First-principles data

DFT (r2SCAN) run on WP (I41md) finished: magnetic moment = 0.00 μB/atom
hybrid DFT (HSE06) run on CaCu₂O₄ (P4₂/mmc) finished: computed least direct gap = 2.25 eV
r²SCAN+rVV10 run on Mg₃ZnSb₂N₆ (P2₁) finished: bulk modulus = 133 GPa
r²SCAN, against HSE06's band edges run on BaNd₂Ir₂H₁₂Te (P-3m1), Ca_Nd defect (remark: 4f levels left out) finished: defect's donor level, below the conduction-band bottom = 2.10 eV, defect's deepest level, from the nearer band edge = 0.59 eV, dopant acceptor level above the valence-band top = 0.59 eV
r²SCAN+U run on Bi₂NiO₆ (P321) finished: shear modulus = 68 GPa, Young's modulus = 178 GPa
hybrid DFT (HSE06) run on La2Zn2SbAsO2 (P2/m) finished: computed band gap = 1.26 eV
r²SCAN+rVV10 run on Na7C18(BH4)3 (P3m1) finished: bulk modulus = 76 GPa
r²SCANh run on Zn₁₅PdSn₈O₃₂ (C2/m) finished: magnetic moment = 0.00 μB/atom